According to r2SCAN+rVV10, Ga substituting for Si (site 2 of 3) in wollastonite (CaSiO3) [P-1] (1 in 6) has a total magnetic moment per cell of 1 μB and a largest local spin magnetic moment μ_spin of 0.197 μB.

At the DFT-LDA level, a Na-on-Mg substitution in ilmenite-type MgSnO3 (1-in-8 replacement) shows a total magnetic moment per cell of 0.999 μB and a largest local spin magnetic moment μ_spin of 0.101 μB.